Calculated properties

Within r²SCAN+rVV10, NbMoMn3P5 in R3m is found to have a calculated band gap Eg of 0.00 eV.
Cr2WSe5 in P-3 was studied in r²SCAN+rVV10, where its calculated band gap Eg equals 0.00 eV.
Within r²SCAN, Co2IrSn in F-43m is found to have a calculated band gap Eg of 0.00 eV.
Mn2Al2O7 in P2/m was studied in HSE, where its calculated band gap Eg equals 2.53 eV.
Within r²SCAN+rVV10, platinum monocarbide in P3 is found to have a calculated band gap Eg of 0.00 eV.
dialuminum trisulfide in I-42d (start: HSE06) was studied in GW (G0W0@HSE06), where its calculated band gap Eg equals 6.76 eV. When Al2S3 (P61) is measured, the band gap is 4.1 eV.
Pt2Au2ZrO5 in P21/m was studied in r²SCAN, where its calculated band gap Eg equals 0.00 eV.
PbAu2O5 in P1 was studied in r²SCAN+rVV10, where its calculated band gap Eg equals 0.00 eV.
ScIn3S6 in P21/m was studied in r²SCAN+rVV10, where its calculated band gap Eg equals 1.22 eV.
Within HSEsol, Ir2WO6 in P42/mnm is found to have a calculated band gap Eg of 0.66 eV.
Within HSE06 with spin-orbit coupling, SnGeS2 in P21 is found to have a calculated band gap Eg of 2.08 eV.
Sb(BF4)F4 in Cmcm was studied in G0W0 with spin-orbit coupling, where its calculated band gap Eg equals 10.01 eV.